DFT results

DFT-r2SCAN run on SmAl3(BO3)4 in R32 finished: optical dielectric constant calculated with r2SCAN = 3.11
DFT-r2SCAN run on dolomite-type SrSn(BO3)2 in R-3, no. 148 finished: optical dielectric constant calculated with r2SCAN = 3.01
DFT-r2SCAN run on Ba2CuScO4 in P4/mmm, no. 123 finished: optical dielectric constant calculated with r2SCAN = 4.45
DFT-r2SCAN run on Sr3Sc4O9 in R3, no. 146 finished: optical dielectric constant calculated with r2SCAN = 4.02
DFT-r2SCAN run on MgNiF6 in Fm-3m, no. 225 finished: optical dielectric constant calculated with r2SCAN = 2.59
DFT-r2SCAN run on In2TiO5 (indium titanate) in Pnma, no. 62 finished: optical dielectric constant calculated with r2SCAN = 4.97
DFT-r2SCAN run on Sr2ZnO3 in C2/c, no. 15 finished: optical dielectric constant calculated with r2SCAN = 3.69
DFT-r2SCAN run on AsSe2 in P21, no. 4 finished: optical dielectric constant calculated with r2SCAN = 10.21
DFT-r2SCAN run on Tl2Sn2S5 in C2/c finished: optical dielectric constant calculated with r2SCAN = 7.29
DFT-r2SCAN run on Tl3TaSe4 (thallium tantalum selenide) in I-43m, no. 217 finished: optical dielectric constant calculated with r2SCAN = 7.24
DFT-r2SCAN run on CaHgO2 in R-3m, no. 166 finished: optical dielectric constant calculated with r2SCAN = 3.92
DFT-r2SCAN run on Zn3BeTe4 in I-42m, no. 121 finished: optical dielectric constant calculated with r2SCAN = 7.60
DFT-r2SCAN run on SrCd2O3 in Immm, no. 71 finished: optical dielectric constant calculated with r2SCAN = 4.84
DFT-r2SCAN run on PbFCl-type zirconium oxysulfide finished: optical dielectric constant calculated with r2SCAN = 9.22
DFT-r2SCAN run on Ga8O5(BO4)(BO3)3 in Cm, no. 8 finished: optical dielectric constant calculated with r2SCAN = 3.00
DFT-r2SCAN run on Mg4CdSe5 in Cmc21 finished: optical dielectric constant calculated with r2SCAN = 4.58
DFT-r2SCAN run on Cu2InAlSeS3 in P1, no. 1 finished: optical dielectric constant calculated with r2SCAN = 7.28
DFT-r2SCAN run on ordered Mg0.125Zn0.875Te in F-43m, no. 216 finished: optical dielectric constant calculated with r2SCAN = 7.44
DFT-r2SCAN run on Ca2GaPN4 in Pmn21, no. 31 finished: optical dielectric constant calculated with r2SCAN = 4.92
DFT-r2SCAN run on GeTeS in P21/c, no. 14 finished: optical dielectric constant calculated with r2SCAN = 8.24
DFT-r2SCAN run on Sc4C3 in I-43d, no. 220 finished: optical dielectric constant calculated with r2SCAN = 16.50
DFT-r2SCAN run on AgMgAlTe3 in Cm, no. 8 finished: optical dielectric constant calculated with r2SCAN = 6.59
DFT-r2SCAN run on KSrNb2O6F in Ima2, no. 46 finished: optical dielectric constant calculated with r2SCAN = 4.31
DFT-r2SCAN run on Mg2HgS3 in Cmc21, no. 36 finished: optical dielectric constant calculated with r2SCAN = 4.79
DFT-r2SCAN run on Tl8S3Cl2 in C2/m, no. 12 finished: optical dielectric constant calculated with r2SCAN = 8.27
DFT-r2SCAN run on Cu2SiSe3 in Cc, no. 9 finished: optical dielectric constant calculated with r2SCAN = 10.24
DFT-r2SCAN run on Ba2HfO4 in I4/mmm, no. 139 finished: optical dielectric constant calculated with r2SCAN = 4.08
DFT-r2SCAN run on AlN (aluminum nitride) in F-43m, no. 216 finished: optical dielectric constant calculated with r2SCAN = 4.25 [observed: electronic permittivity 4.2 (zinc blende)]
DFT-r2SCAN run on K5AsS4Br2 in Amm2 finished: optical dielectric constant calculated with r2SCAN = 2.93
DFT-r2SCAN run on CsKSe3 in Cmc21 finished: optical dielectric constant calculated with r2SCAN = 4.93
DFT-r2SCAN run on beta-Sr2SiO4 in P21/c finished: optical dielectric constant calculated with r2SCAN = 3.07
DFT-r2SCAN run on CuBSeS in I212121, no. 24 finished: optical dielectric constant calculated with r2SCAN = 8.35